| crystal | case | method | nearest-neighbour distance from the molecule's F to surface W [Å] | minimum adsorbate–surface W–W distance [Å] | elevation of the precursor's W above the highest non-hydrogen atom of the undisturbed layer [Å] | adsorbate net charge from Bader analysis [e] |
|---|---|---|---|---|---|---|
| clean (110) facet of W | WF6 adsorbed on a full inhibitor layer of acetylacetone (enol) (bound by Hacac → C5H7O2* + ½ H2; 2.7 per nm²), less one molecule per cell,, surface cell area 1.48 nm² | r²SCAN+rVV10 | 2.05 | 2.71 | -0.8 | -1.82 |